[DFT-PBE] Pb2SnHfO6 (space group P4/mmm): V/N = 14.4 Å3/atom
[DFT-PBE] AlB₄As₅ (space group R3m) (remark: doubtful: so small a gap may close between the k-points): calculated band gap = 0.05 eV
[DFT-PBE] Ta₃AlC₂ MAX phase, under biaxial strain of -2.25% in the (0001) plane: strain along the (0001) plane normal = 1.445 %
[PET-OMat-S (machine-learned potential)] mercury telluride (space group P6₃/mmc): relative energy E_rel (reference: P3221 structure) = 91.27 meV/atom
[DFT-PBE] RuPdTiSi₆ (space group P3m1): near-Fermi-level density of states (DOS, window half-width ≈ 0.2 eV) = 0.460 states/eV per atom
[DFT-PBEsol] TaVS₅ (space group I4mm), using the TaNbS₅ cell parameters: magnetization M = 0.07 μB/atom
[DFT-PBEsol] wurtzite cadmium selenide, under biaxial strain of +1.5% in the (0001) plane: strain energy Es = 3.037 meV/atom, mean in-plane stress σ∥ (positive = tensile) = 1.235 GPa
[DFT (LDA)] Hf₂ZrMoN₄ (space group P-6m2), P-6m2 ordering, 0% unlike pairs (remark: doubtful: it includes the strain energy of another functional's geometry): ΔEf = -1.51 eV atom⁻¹
[DFT-PBE] α-thallium: elastic Debye temperature θD = 74.52 K [experimental value: Debye temperature 78.5 K (α, A3)]
[PBE+D3(BJ)] SnSSe (space group P-6m2): V/N = 22.9 Å3/atom
[GFN1-xTB (tight binding)] HfSi₃C₄ (space group P3m1): V/N = 12.5 Å3/atom
[rev-vdW-DF2] Ge₂Ga₂Te₅ (space group P-3m1), under biaxial strain of +2.4% in the (0001) plane: calculated band gap = 0.00 eV
[DFT-PBE] SrCdSi3 (space group I4mm): calculated band gap = 0.00 eV
[vdW-DF] ordered W₀.₅Mo₀.₅Se₂ (space group P-6m2), biaxially strained by +1.6% in the (0001) plane, cell otherwise fixed: mh* (harmonic average over directions) = 0.789 m0
[DFT-PBE] β-SrSi2 (space group I41/amd), -3% biaxial strain in the (110) plane: strain along the (110) plane normal = 1.813 %
[SevenNet-l3i5 (machine-learned potential)] α-alumina: ΔEf = -3.02 eV atom⁻¹ [experimental value: formation enthalpy -1675 kJ/mol (corundum)]